Computed values

Q: What does r²SCAN give for rhodium on the aluminum site (Rh_{Al}) in purple plague (gold dialuminide) (Fm-3m) (on 1 of 32 sublattice sites)?
A: The unit cell dimension a is 6.007 angstrom, the mean dopant-site bond length (CN = 4) is 2.738 angstrom and the change in cell volume per atom is -0.150 %.

Q: What does r²SCAN give for gold on the titanium site (Au_{Ti}) in ilmenite nickel titanium trioxide (R-3) (on 1 of 8 sublattice sites)?
A: The unit cell dimension a is 5.049 angstrom, the unit-cell edge length c is 13.78 angstrom, the mean dopant-site bond length (CN = 6) is 2.117 angstrom and the change in cell volume per atom is 1.183 %.

Q: What does r²SCAN give for platinum on the rhodium site (Pt_{Rh}) (4-fold site) in La₂Rh₃CuGa₄ (P-4m2) (doped with 8.33% platinum)?
A: The unit cell dimension a is 4.315 angstrom, the unit-cell edge length c is 10.12 angstrom, the mean dopant-site bond length (CN = 4) is 2.512 angstrom and the change in cell volume per atom is 0.368 %.

Task: estimate the r²SCAN result for gold on the silicon site (Au_{Si}) (10-fold site) in pentatantalum trisilicide (Fmmm) (on 1 of 12 sublattice sites).
Answer: unit cell dimension a 9.276 angstrom, lattice parameter b 9.279 angstrom, unit-cell edge length c 11.86 angstrom, mean dopant-site bond length (CN = 10) 2.822 angstrom and change in cell volume per atom 1.051 %

Task: estimate the r²SCAN result for germanium on the titanium site (Ge_{Ti}) in TiCu₂Al (Fm-3m) (on 1 of 8 sublattice sites).
Answer: unit cell dimension a 5.988 angstrom, mean dopant-site bond length (CN = 8) 2.548 angstrom and change in cell volume per atom 0.361 %

Task: estimate the r2SCAN+rVV10 result for PdGeS₃ (Cmc2₁).
Answer: unit cell dimension a 3.450 angstrom, lattice parameter b 20.68 angstrom, unit-cell edge length c 6.003 angstrom, ρ 4.270 g cm⁻³, mean nearest-neighbour distance 2.257 angstrom and mean layer spacing 10.34 angstrom
Measurements on PdGeS3 (monoclinic) find a density of 4.298 g/cm³ (X-ray density).

Q: What does r²SCAN give for scandium on the zirconium site (Sc_{Zr}) in ZrTa₃C₄ (Pmmm) (on 1 of 4 sublattice sites)?
A: The unit cell dimension a is 3.185 angstrom, the lattice parameter b is 4.505 angstrom, the unit-cell edge length c is 6.395 angstrom, the mean dopant-site bond length (CN = 6) is 2.272 angstrom and the change in cell volume per atom is -0.500 %.

Task: estimate the r²SCAN result for zinc on the aluminum site (Zn_{Al}) (site 2 of 3) in ordered In₀.₄Al₀.₆P (Cm) (on 1 of 9 sublattice sites).
Answer: unit cell dimension a 13.24 angstrom, lattice parameter b 3.973 angstrom, unit-cell edge length c 9.757 angstrom, mean dopant-site bond length (CN = 4) 2.383 angstrom and change in cell volume per atom -0.202 %

Task: estimate the r²SCAN result for Ta substituting for Nb in palmierite-type Ba3Nb2O8 (R-3m) (1 in 4).
Answer: unit cell dimension a 6.065 angstrom, unit-cell edge length c 21.36 angstrom, mean dopant-site bond length (CN = 4) 1.850 angstrom and change in cell volume per atom 0.114 %

Q: What does r²SCAN give for rubidium on the barium site (Rb_{Ba}) (12-fold site) in Ba₃SrTa₂O₉ (P-3m1) (doped with 16.7% rubidium)?
A: The unit cell dimension a is 6.003 angstrom, the unit-cell edge length c is 7.459 angstrom, the mean dopant-site bond length (CN = 12) is 3.000 angstrom and the change in cell volume per atom is -0.122 %.

Q: What does r²SCAN give for bromine on the chlorine site (Br_{Cl}) (site 1 of 2) in Fr₂TaSCl₅ (I4mm) (on 1 of 20 sublattice sites)?
A: The unit cell dimension a is 7.401 angstrom, the unit-cell edge length c is 10.85 angstrom, the average nearest-neighbor distance at the doped site is 2.806 angstrom and the change in cell volume per atom is 0.776 %.

Task: estimate the r²SCAN result for V5Ga2C3 (R-3m).
Answer: unit cell dimension a 2.921 angstrom and unit-cell edge length c 45.52 angstrom

Task: estimate the r²SCAN result for sodium on the barium site (Na_{Ba}) (site 2 of 2) in Ba₂HfSe₄ (P2₁/m) (doped with 25% sodium).
Answer: unit cell dimension a 7.632 angstrom, lattice parameter b 6.771 angstrom, unit-cell edge length c 9.272 angstrom, mean dopant-site bond length (CN = 6) 3.419 angstrom and change in cell volume per atom -4.170 %

Q: What does GGA-PBEsol give for Mn substituting for Co in CoNiCuSi (F-43m) (1 in 8)?
A: The unit cell dimension a is 5.530 angstrom, the mean dopant-site bond length (CN = 8) is 2.399 angstrom and the change in cell volume per atom is 0.223 %.

Q: What does r2SCAN+D3(BJ) give for RuCl2Br (Cc)?
A: The unit cell dimension a is 7.309 angstrom, the lattice parameter b is 11.07 angstrom and the unit-cell edge length c is 5.704 angstrom.

Task: estimate the r²SCAN result for BaSn₅Te₆ (C2/m).
Answer: unit cell dimension a 8.028 angstrom, lattice parameter b 13.77 angstrom, unit-cell edge length c 7.952 angstrom, ρ 5.990 g cm⁻³, mean nearest-neighbour distance 3.140 angstrom and conventional unit cell angle β 109.3 degrees

Q: What does r²SCAN give for Y₃Ir₂RhZn₃ (P-62m)?
A: The unit cell dimension a is 7.102 angstrom and the unit-cell edge length c is 3.886 angstrom.

Q: What does r²SCAN give for Mn substituting for Ir in La2IrGe3 (Fmmm) (1 in 4)?
A: The unit cell dimension a is 8.586 angstrom, the lattice parameter b is 8.756 angstrom, the unit-cell edge length c is 14.79 angstrom, the mean dopant-site bond length (CN = 3) is 2.439 angstrom and the change in cell volume per atom is 0.614 %.

Task: estimate the r²SCAN result for silver on the zinc site (Ag_{Zn}) in monoclinic zinc tungsten oxide (on 1 of 4 sublattice sites).
Answer: unit cell dimension a 4.735 angstrom, lattice parameter b 5.850 angstrom, unit-cell edge length c 4.924 angstrom, mean dopant-site bond length (CN = 6) 2.222 angstrom and change in cell volume per atom 3.692 %

Task: estimate the r²SCAN result for CuZnCr₄S₈ (I-4m2).
Answer: unit cell dimension a 7.016 angstrom and unit-cell edge length c 9.923 angstrom

Task: estimate the r²SCAN result for niobium on the molybdenum site (Nb_{Mo}) (site 1 of 3) in Ti₅Mo₃N₄ (Pmm2) (on 1 of 6 sublattice sites).
Answer: unit cell dimension a 4.138 angstrom, lattice parameter b 4.268 angstrom, unit-cell edge length c 8.449 angstrom, mean dopant-site bond length (CN = 3) 2.126 angstrom and change in cell volume per atom 1.475 %

Task: estimate the r²SCAN result for Al substituting for Fe in CaMnFeSi2 (I-4m2) (1 in 5).
Answer: unit cell dimension a 3.945 angstrom, unit-cell edge length c 10.54 angstrom, mean dopant-site bond length (CN = 4) 2.503 angstrom and change in cell volume per atom 3.834 %

Task: estimate the HSE result for Pb₂SnS₂Te (P-3m1).
Answer: unit cell dimension a 4.309 angstrom and unit-cell edge length c 10.56 angstrom

Task: estimate the r²SCAN result for SnSi6 (C2/m).
Answer: unit cell dimension a 17.26 angstrom, lattice parameter b 3.955 angstrom and unit-cell edge length c 9.704 angstrom

Task: estimate the r²SCAN result for gallium on the lead site (Ga_{Pb}) (next to 4 Se and 2 Te) in Pb₃SnSe₃Te (Amm2) (on 1 of 12 sublattice sites).
Answer: unit cell dimension a 4.390 angstrom, lattice parameter b 12.44 angstrom, unit-cell edge length c 8.708 angstrom, mean dopant-site bond length (CN = 6) 3.058 angstrom and change in cell volume per atom -1.695 %

Task: estimate the r²SCAN result for InGaNAs (R3m).
Answer: unit cell dimension a 3.737 angstrom, unit-cell edge length c 37.86 angstrom, ρ 5.951 g cm⁻³, mean nearest-neighbour distance 2.195 angstrom and shortest interatomic contact 1.956 angstrom

Task: estimate the r²SCAN result for CoNi₇Ge₄ (Pm).
Answer: unit cell dimension a 5.111 angstrom, lattice parameter b 3.757 angstrom and unit-cell edge length c 7.190 angstrom

Task: estimate the r²SCAN result for tungsten on the scandium site (W_{Sc}) in scandium monotelluride (P6₃/mmc) (doped with 25% tungsten).
Answer: unit cell dimension a 4.329 angstrom, unit-cell edge length c 12.23 angstrom, mean dopant-site bond length (CN = 6) 2.776 angstrom and change in cell volume per atom -2.663 %

Q: What does r²SCAN give for molybdenum on the indium site (Mo_{In}) in indium digermanate (I4₁/amd) (on 1 of 8 sublattice sites)?
A: The unit cell dimension a is 6.906 angstrom, the unit-cell edge length c is 9.726 angstrom, the mean dopant-site bond length (CN = 2) is 2.104 angstrom and the change in cell volume per atom is -0.074 %.

Task: estimate the r²SCAN result for Y5Sc3Sb8 (R-3m).
Answer: unit cell dimension a 8.623 angstrom and unit-cell edge length c 21.04 angstrom

Task: estimate the r²SCAN result for In substituting for Cd in Mg2CdZnTe4 (Amm2) (1 in 4).
Answer: unit cell dimension a 4.522 angstrom, lattice parameter b 9.169 angstrom, unit-cell edge length c 12.79 angstrom, mean dopant-site bond length (CN = 4) 2.927 angstrom and change in cell volume per atom 1.016 %

Task: estimate the r²SCAN result for Cd₃Hg₂ZnS₆ (P3m1).
Answer: unit cell dimension a 4.105 angstrom and unit-cell edge length c 20.25 angstrom